Simulation summary

| compound | case | theory | remark | result |
|---|---|---|---|---|
| H-covered Si(001)-2×1 with unrebonded SB steps | reaction SiHCl(g) + H* → SiH2Cl* (insertion in a surface bond) at a surface Si atom at a step's edge, 4.73 nm² cell | transition-state theory on rev-vdW-DF2//r²SCAN+rVV10 | not checked against measurements | log10 of the rate constant of crossing the barrier in s⁻¹ (from the adsorbed state, 800 °C) 11.5; log10 of the rate constant of crossing the barrier in s⁻¹ (from the adsorbed state, 1000 °C) 11.7 |
| hydrogen-passivated (2×1) reconstruction of the silicon (001) surface, outside the reaction site | reaction AsH3(g) → AsH2* + H* (dissociative adsorption) at the two atoms of one dimer (bare Ge and bare Ge), cell cross-section 2.36 nm² parallel to the surface | transition-state theory on ωB97M-V//r²SCAN+rVV10 with a CCSD(T) cluster correction | r2SCAN+rVV10 missed its lab check on barriers | log10 of the rate constant of crossing the barrier in s⁻¹ (from the adsorbed state, 800 °C) 9.1; log10 of the rate constant of crossing the barrier in s⁻¹ (from the adsorbed state, 1000 °C) 9.6 |
| SiO₂(101) surface (α-cristobalite) bearing 4.9 OH/nm² as single silanols | reaction O-AlMe2* + H2O → O-AlMe(OH)* + CH4 (co-reactant's ligand exchange; following O-H* + AlMe3 → O-AlMe2* + CH4; the grafted Al is bonded to one O and one OH of the surface), cell cross-section 1.63 nm² parallel to the surface | transition-state theory on HSE06-D3(BJ)//r²SCAN+rVV10 | r2SCAN+rVV10 missed its lab check on barriers | log10 of the rate constant of crossing the barrier in s⁻¹ (from the adsorbed state, 400 °C) 6.1 |